Simulation summary

Cu2Al3 (P-3m1), (0001) surface, 5.0 Å film
functional: LDA
remark: doubtful
density of electronic states g(E) within roughly 0.2 eV on either side of the Fermi level: 0.423 states/eV per atom

W₃Ge₂Si₄(100) surface (C2/m), film thickness 8.0 Å
functional: PBE
density of electronic states g(E) within roughly 0.2 eV on either side of the Fermi level: 0.647 states/eV per atom

FeCo₂Se₄ (C2/m)
functional: PBE
density of electronic states g(E) within roughly 0.2 eV on either side of the Fermi level: 0.568 states/eV per atom
spin polarization around the Fermi energy: -2.43 %
largest local magnetic moment (spin contribution): 2.142 μ_B

ZrVWC₂(11-20) surface (R3m), film thickness 6.2 Å
functional: PBEsol
density of electronic states g(E) within roughly 0.2 eV on either side of the Fermi level: 0.763 states/eV per atom

InGaTe₂(11-20) surface (R-3m), film thickness 6.3 Å
functional: PBE
density of electronic states g(E) within roughly 0.2 eV on either side of the Fermi level: 0.281 states/eV per atom

Fe₃CoPtNi(010) surface (Amm2), film thickness 7.4 Å
functional: PBEsol
density of electronic states g(E) within roughly 0.2 eV on either side of the Fermi level: 1.107 states/eV per atom
spin polarization around the Fermi energy: -68.08 %
largest local magnetic moment (spin contribution): 3.012 μ_B

vanadium disilicide, slab cut parallel to the (0001) plane, approximately 10 Å thick, with Ta on the outermost V sites
functional: r²SCAN
remark: doubtful
density of electronic states g(E) within roughly 0.2 eV on either side of the Fermi level: 0.639 states/eV per atom

Cu₂NiSn(010) surface (P2₁/m), film thickness 6.4 Å
functional: AM05
density of electronic states g(E) within roughly 0.2 eV on either side of the Fermi level: 0.538 states/eV per atom

rock-salt lutetium monobismuthide(001) surface (Fm-3m), film thickness 18.4 Å
functional: LDA
density of electronic states g(E) within roughly 0.2 eV on either side of the Fermi level: 0.145 states/eV per atom

iron monoaluminide, slab cut parallel to the (110) plane, approximately 8 Å thick, with Sn on the outermost Al sites
functional: LDA
density of electronic states g(E) within roughly 0.2 eV on either side of the Fermi level: 1.051 states/eV per atom
spin polarization around the Fermi energy: -45.95 %
largest local magnetic moment (spin contribution): 2.192 μ_B

MoVS₄ (Pmma), 2D sheet, 1 ML
functional: PBE+D3(BJ)
density of electronic states g(E) within roughly 0.2 eV on either side of the Fermi level: 0.540 states/eV per atom

3R-tantalum disulphide
functional: r²SCAN
density of electronic states g(E) within roughly 0.2 eV on either side of the Fermi level: 0.707 states/eV per atom
average Fermi velocity: 2.836 10⁵ m/s